rev-vdW-DF2 gives H elimination from cyclo[CH2CH2CHCHCH]* on Mo(321) to give CpH* + H* (remark: this method missed its lab check) an activation barrier from the adsorbed reactant of 0.31 eV.

transition-state theory on HSE06-D3(BJ)//r2SCAN+rVV10 predicts that the reaction O-SiH3* + O3 → O-SiH2(OOOH)* (oxidant's insertion; following O-H* + SiH3(NiPr2) → O-SiH3* + HNiPr2; the grafted Si is bonded to one O of the surface) on α-cristobalite SiO2(101) with 4.9 single silanols per nm² (1.63 nm² cell) (remark: not checked against measurements; one determinant describes ozone poorly) has a log10 of the rate of crossing the barrier in s⁻¹ (from the gas at 1 Torr, per free site, 100 °C) of 0.2, a log10 of the rate of crossing the barrier in s⁻¹ (from the gas at 1 Torr, per free site, 200 °C) of 0.7, a log10 of the rate of crossing the barrier in s⁻¹ (from the gas at 1 Torr, per free site, 300 °C) of 1.0, a log10 of the rate of crossing the barrier in s⁻¹ (from the gas at 1 Torr, per free site, 400 °C) of 1.3, a log10 of the rate constant of crossing the barrier in s⁻¹ (from the adsorbed state, 100 °C) of 7.8 and a log10 of the rate constant of crossing the barrier in s⁻¹ (from the adsorbed state, 200 °C) of 8.7.

r²SCAN gives Al on Zr's site in a stack of orthorhombic Hf0.5Zr0.5O2 between W(001) electrodes with 6.0 more O per nm² (in orthorhombic Hf0.5Zr0.5O2, 3.1 Å from the outermost electrode plane at interface 1, site coordinated by 7 O, areal density 7.5×10¹³ cm⁻²) (remark: one site in one model; only its sign was checked against measurements) a shift of the electron barrier (positive if the effective work function rises) of -0.05 eV.

HSE predicts that V_O near the a-Al2O3/a-InGa3Zn2O8 interface (1.2 Å into the amorphous Al2O3 from interface 1, total charge 0, reaction: the O vacancy + H2 → 2 H on its cations) (remark: one path at one site in one model; not checked against measurements) has a forward barrier of 0.52 eV.

LAK ΔSCF on r2SCAN geometries predicts that an O atom (neighbours Zn at 2.02 Å (which has 4 O), Zn at 2.03 Å (4 O), Zn at 2.08 Å (4 O), In at 2.17 Å (6 O)) in a-InZnO (In:Zn = 1:3) (quenched sample no. 4, free of defects) (remark: not checked against measurements; a learned potential made the glass) has a core-level O 1s binding-energy shift (relative to its element's mean in the defect-free film) of 0.28 eV.

ωB97M-V//r2SCAN+rVV10 with a CCSD(T) cluster correction gives the etch step (*N)2(*NH)SiF + H2(g) → (*N)2SiHF···*NH2 (H2 adding across the Si-N back bond (to *NH)) on beta-Si3N4 (0001) surface bearing 6.0 NH2 and 6.0 NH per nm² (periodic surface cell, 1.50 nm² in area) (remark: not checked against measurements) an adsorption energy before reaction (negative if bound) of -0.04 eV and a reaction energy (from the separated reactants to the product) of 1.86 eV.

rev-vdW-DF2 gives the surface reaction CH3CH2OH(ads) + Cl(ads) → CH3CH2O(ads) + HCl(ads) on Ni(111) (remark: this method missed its lab check) an activation barrier from the separately adsorbed reactants of 1.33 eV.

r2SCAN molecular dynamics predicts that one impact of a neutral 25 eV H atom on single layer of MoS2 (projectile launched perpendicular to the surface, aimed to miss one top-layer sulfur atom by 1.44 Å and another by 1.89 Å, 0 K target, depths taken from the highest host atom, negative above it) (remark: one trajectory, not a mean) has a kinetic energy of the slab (at 54.7 fs) of 0.02 eV.